Simulation summary

ScPdAuZn (F-43m, no. 216), (110) surface plane, 11.3 Å film by PBEsol (remark: doubtful: the k-mesh, or the interpolation on it, may be too coarse) → electronic DOS in a window of about ±0.2 eV centered on the Fermi energy 0.586 states/eV per atom
strontium dithionate (SrS2O6) (R3, no. 146), freestanding sheet, 2 layers by PBEsol+D3(BJ) (remark: doubtful: the cells may differ in a second way, such as a distortion that only some of them made, so their differences needn't come from the stated change) → calculated band gap 5.76 eV